monoclinic P21/c Hf0.5Zr0.5O2 doped with 12.5% Ce on the cation sites, epitaxial constraint: polar phase (001), biaxial strain +2%, orientation of lowest energy for this phase, 1 SQS, Hf14Zr14Ce4O64
functional: DFT-LDA
remark: not checked against measurements
min(a_pc, b_pc, c_pc): 5.146 Å
intermediate pseudocubic lattice parameter: 5.151 Å
largest pseudocubic lattice parameter: 5.335 Å

cation-anion co-doped Hf0.5Zr0.5O2 (Y on 6.25% of metal sites, F on 3.12% of anion sites) in the antipolar orthorhombic Pbca phase, zero stress, one Hf15Zr15Y2O62F2 special quasirandom structure (SQS)
functional: r²SCAN
remark: not checked against measurements
min(a_pc, b_pc, c_pc): 5.044 Å
intermediate pseudocubic lattice parameter: 5.105 Å
largest pseudocubic lattice parameter: 5.266 Å

non-polar orthorhombic (Pbcn) HfO2 with Si on 6.25% of the cation sites, clamped to the polar phase's (001) plane at -1% biaxial strain, in its own lowest orientation, one quasi-random Hf30Si2O64 cell
functional: r²SCAN
remark: not checked against measurements
min(a_pc, b_pc, c_pc): 4.947 Å
intermediate pseudocubic lattice parameter: 5.245 Å
largest pseudocubic lattice parameter: 5.588 Å

Co-doped monoclinic Hf0.5Zr0.5O2 (P21/c) with Co on 3.12% of cation sites and charge-compensating vacancies on 1.56% of O sites, zero stress, one Zr16Hf15CoO63 special quasirandom structure (SQS)
functional: GGA-PBEsol
remark: not checked against measurements
min(a_pc, b_pc, c_pc): 5.117 Å
intermediate pseudocubic lattice parameter: 5.182 Å
largest pseudocubic lattice parameter: 5.286 Å

tetragonal (P42/nmc) Hf0.5Zr0.5O2 with Zn on 6.25% of the cation sites and compensating vacancies on 3.12% of the O sites, stress-free, one quasi-random Hf15Zr15Zn2O62 cell
functional: r²SCAN
remark: not checked against measurements
min(a_pc, b_pc, c_pc): 5.076 Å
intermediate pseudocubic lattice parameter: 5.083 Å
largest pseudocubic lattice parameter: 5.180 Å

Cd-doped, O-deficient tetragonal HfO2 (P42/nmc) with Cd on 6.25% of cation sites and compensating vacancies on 3.12% of O sites, zero stress, one Hf30Cd2O62 special quasirandom structure (SQS)
functional: DFT-LDA
remark: not checked against measurements; the tetragonal cell is distorted, and is tetragonal only on average
min(a_pc, b_pc, c_pc): 5.041 Å
intermediate pseudocubic lattice parameter: 5.042 Å
largest pseudocubic lattice parameter: 5.079 Å

magnesium-doped tetragonal Hf0.5Zr0.5O2 (P42/nmc), 3.12% of cation sites, with O vacancies on 1.56% (compensating) plus 3.12% (uncompensated) of O sites, zero stress, one Zr16Hf15MgO61 special quasirandom structure (SQS)
functional: GGA-PBEsol
remark: not checked against measurements; the tetragonal cell is distorted, and is tetragonal only on average
min(a_pc, b_pc, c_pc): 5.063 Å
intermediate pseudocubic lattice parameter: 5.075 Å
largest pseudocubic lattice parameter: 5.141 Å

monoclinic (P21/c) Hf0.5Zr0.5O2 with Ga on 12.5% of the cation sites and compensating vacancies on 3.12% of the O sites, stress-free, one quasi-random Hf14Zr14Ga4O62 cell
functional: HSE
remark: not checked against measurements
min(a_pc, b_pc, c_pc): 5.118 Å
intermediate pseudocubic lattice parameter: 5.145 Å
largest pseudocubic lattice parameter: 5.302 Å

antipolar orthorhombic (Pbca) HfO2 with Al on 6.25% of the cation sites and compensating vacancies on 1.56% of the O sites, clamped to the polar phase's (001) plane at -2% biaxial strain, in its own lowest orientation, one quasi-random Hf30Al2O63 cell
functional: r²SCAN+rVV10
remark: not checked against measurements
min(a_pc, b_pc, c_pc): 4.898 Å
intermediate pseudocubic lattice parameter: 5.118 Å
largest pseudocubic lattice parameter: 5.193 Å

titanium-doped tetragonal-phase HfO2 (P42/nmc), doping level 9.38% of cation sites, zero stress, one Hf29Ti3O64 special quasirandom structure (SQS)
functional: HSE
remark: not checked against measurements; the tetragonal cell is distorted, and is tetragonal only on average
min(a_pc, b_pc, c_pc): 5.039 Å
intermediate pseudocubic lattice parameter: 5.059 Å
largest pseudocubic lattice parameter: 5.231 Å

tetragonal (P42/nmc) HfO2 with Zr on 25% of the cation sites, with the dopants filling adjacent cation planes in turn, normal to the polar phase's b axis, stress-free, Hf24Zr8O64 cell
functional: GGA-PBEsol
min(a_pc, b_pc, c_pc): 5.051 Å
intermediate pseudocubic lattice parameter: 5.051 Å
largest pseudocubic lattice parameter: 5.171 Å

Ni-doped monoclinic ZrO2 (P21/c) with Ni on 6.25% of cation sites and charge-compensating vacancies on 3.12% of O sites, zero stress, one Zr30Ni2O62 special quasirandom structure (SQS)
functional: GGA-PBEsol
remark: not checked against measurements
min(a_pc, b_pc, c_pc): 5.133 Å
intermediate pseudocubic lattice parameter: 5.184 Å
largest pseudocubic lattice parameter: 5.298 Å